First-principles data

Compound  Space group  Case  Method  Remark  Result
cubic perovskite SrNbO3  Pm-3m  r2SCAN structure  r²SCAN with spin–orbit coupling  -  average Fermi velocity 6.95 ×10⁵ m/s
aqueous [Hf(C6H4O2)(OH)3(H2O)]⁻  -  octahedral, singlet, ligand bound by 2 phenolic O; ligand, in any protonation state: catecholate  ωB97M-V/SMD//B3LYP-D4 with 12 explicit outer waters  -  sum of IAO charges on the outer-shell water molecules -0.33 e
hydroxylated monoclinic HfO2(-111), with 2.3 terminal OH and 2.3 bridging OH per nm²  -  band of the bend of OH bonded to two Hf (the 2nd highest in wavenumber of 4 such; one mode per cell) at the reacting site after the step O-H* + Hf(OMe)4 → O-Hf(OMe)3* + MeOH, 1.3 nm² cell  GGA-PBEsol  not checked against measurements; the product may have lower forms  infrared band strength per cell for out-of-plane polarisation 0.5 km/mol
oxygen vacancy with 2 incorporated hydrogen atoms near the interface of amorphous Al2O3 on amorphous InGaZnO4  -  0.2 angstroms inside the InGaZnO4 (amorphous) from interface 1  HISS  one site in one model; the glass itself may hold the carrier; the passivant doesn't stay bonded at the defect; an unsure charge correction; its depth differs with its charge; the same calculation in HSE06 missed its lab check  +4/+2 trap level above the valence band edge of amorphous InGaZnO4 3.02 eV
AlH(CH3)Cl adsorbed on Al-terminated γ-TiAl(110)  -  -  rev-vdW-DF2  -  ΔZPE of adsorption 0.03 eV; adsorbate net charge from Bader charge analysis -1.03 e; adsorption-induced work function change at a coverage of one adsorbate per 1.37 nm² 0.27 eV; top harmonic vibrational frequency of the adsorbed species 3004 cm⁻¹
α-cristobalite SiO2(101) surface with 4.9 single silanol groups per nm²  -  band of the O-H stretch of OH bonded to Hf (the 2nd highest in wavenumber of 3 such; one mode per cell) at the reacting site before the step Hf-O-H* + ZrCl4 → Hf-O-ZrCl3* + HCl (earlier: HfCl4 binds at O-H and loses Cl as HCl, then H2O replaces the grafted group's Cl with OH, releasing HCl (three times)), cell area 1.6 nm²  GGA-PBEsol  such values missed their lab check in r2SCAN+rVV10  harmonic frequency 3752 cm⁻¹
atomic O on bare beta-Ga2O3(010)  -  coverage of 0.73 × 10¹⁴ cm⁻²  r²SCAN+rVV10  the gap nearly closes, so it's sensitive to the cell and method; the surface is metastable, as it has a lower form  nonlocal dispersion component of E_ads -0.06 eV; ΔZPE of adsorption 0.06 eV; top harmonic vibrational wavenumber of the adsorbate 516 cm⁻¹
amorphous phase of InGaZnO4 (270 K/ps quench)  -  In atom (with a share of the trapped electrons; neighbours O at 2.12, 2.13, 2.14 and 2.18 Å; nearest metal In at 3.08 Å; 1.67 Å from the defect) at an O vacancy (charge 0; the missing O was bonded to 2 In and 1 Ga; nearest metals In at 1.7 Å, In at 1.8 Å, Ga at 2.4 Å, Ga at 3.5 Å and In at 3.7 Å)  r2SCAN meta-GGA  not checked against measurements; a learned potential made the glass; includes a lasting rearrangement of the glass; with the core hole its sign may differ  In 1s binding energy shift in the initial-state approximation, relative to the In mean in the pristine film 0.30 eV; In 1s binding energy shift in the initial-state approximation, relative to the same atom without the defect 0.83 eV
gas-phase dissociative electron attachment e⁻ + MoMe(CO)2 → Mo(CO)2⁻ + CH3  -  -  r²SCAN-D4//ωB97X-D3(BJ)  not checked against measurements  0 K thermochemical threshold energy 1.08 eV
CH2N* dissociation to CH2* + N* over the hexagonal MoSi2(10-11) surface with Si termination  -  -  harmonic transition-state theory on r²SCAN+rVV10//rev-vdW-DF2  the same calculation in rev-vdW-DF2 missed its lab check on barriers  log₁₀ of the forward rate constant k_f (s⁻¹) at 200 °C 2.2; log₁₀ of the forward rate constant k_f (s⁻¹) at 300 °C 4.2; log₁₀ of the forward rate constant k_f (s⁻¹) at 400 °C 5.6; log10 of the reverse rate constant in s⁻¹ at 300 °C, per site at unit coverages 2.1
gas-phase dissociative electron attachment e⁻ + GeMe2(NMe2) → GeMe2 + NMe2⁻  -  -  B2GP-PLYP-D3(BJ)//ωB97X-D3(BJ)  not checked against measurements; a structure keeps a stray imaginary mode  0 K thermochemical threshold energy 1.63 eV
product complex of the gas-phase protolysis CoCp2 + HCOOH → Co(HCOO)Cp + CpH  -  2S+1 = 2  r²SCAN-D4//ωB97X-D3(BJ)  not checked against measurements  H(298 K) − ΣH(free reactants, 298 K) -3.8 kJ/mol